Simulation summary

crystal  symmetry  theory  result
tetragonal Sc₄RuPt₃  P4/mmm  r2SCAN  average Sc Bader charge 1.63 e; average Ru Bader charge -1.56 e; average Pt Bader charge -1.65 e
RbFePaO4  Imma  HSE06  max abs(m) in Fe atomic spheres 3.42 μB
monoclinic La₂Ir₂In  C2/c  r2SCAN  magnitude of CQ(In) 135 MHz; highest nuclear quadrupole resonance frequency of indium 22.0 MHz
ScZnIn  Imm2  r2SCAN  V/N 20 A^3/atom
V4O5F7  P1  HSE06  calculated bandgap 2.6 eV
SbPS4  C2221  r²SCAN+rVV10  E(VB) − E(VB−1) 0.00 eV
Mg2V(PO4)(P2O7)  P21/c  r²SCAN+U shifted to the HSE06 gap  long-wavelength limit of the optical refractive index n∞ 1.65; electronic part of the relative permittivity (εel) 2.72; refractive index at 589 nm 1.67; Δn(λ → ∞) 0.043; birefringence value (Δn) at λ = 589 nm 0.050; Abbe coefficient 53
CuZnF5  P21/c  r2SCAN  magnetic moment per atom 0.0 μB per atom